formula, case, method, remark, magnitude of the in-plane cation off-centering relative to the anions at the slab center [Å], magnitude of the relative cation–anion displacement along the surface normal in the middle of the slab [Å]
unsupported (100) nanosheet comprising 8 cationic layers of t-Hf0.5Zr0.5O2 (P42/nmc), "indexed using lattice parameters 3.6, 3.6 and 5.2 Å, alternating planes of hafnium and zirconium, uptake of 3 HF per 37 Å² cell on each face", r2SCAN+rVV10, not checked against measurements; it may have no barrier to the lower form; only metastable, 0.084, 0.025